Calculated properties

| crystal | space group | system | theory | formation energy [eV/atom] |
|---|---|---|---|---|
| ordered In0.5Ga0.5S | - | two-dimensional crystal | PBE+D3 | -0.58 |
| hexagonal Ta3CN2 | P-6m2 | - | LDA | -1.35 |
| tetragonal ordered Sn0.75Si0.125Ge0.125 | P-4m2 | 1 + 1 superlattice | PBEsol | 0.07 |
| triclinic LaLuTa2O8 | P-1 | 2 + 2 superlattice | SevenNet-0 (machine-learned potential) | -3.29 |